DFT results

Task: estimate the PET-OMat-S (machine-learned potential) result for CuRhYMg in F-43m, No. 216.
Answer: bulk modulus B 88 GPa

Q: What does hybrid DFT (HSE06) give for GaAl3P3Sb in P3m1?
A: The bulk modulus B is 78 GPa.

Q: What does DFT (LDA) give for MoNb2Ti in Fm-3m, No. 225?
A: The bulk modulus B is 195 GPa.

Q: What does PET-OMat-S (machine-learned potential) give for Al6NiRu5 in P4/mmm, No. 123?
A: The bulk modulus B is 186 GPa.

Q: What does PET-OMat-S (machine-learned potential) give for ThHfCl8 in I-4m2, No. 119?
A: The bulk modulus B is 35 GPa.

Q: What does DFT-PBEsol give for CdCu2GeSe2Te2 in Fmm2, No. 42?
A: The bulk modulus B is 59 GPa.

Q: What does optPBE-vdW give for Ca2HFCl2 in P-4m2, No. 115?
A: The bulk modulus B is 49 GPa.

Task: estimate the DFT-PBEsol result for NiMoFe2Ta2 in C2/m, No. 12.
Answer: bulk modulus B 254 GPa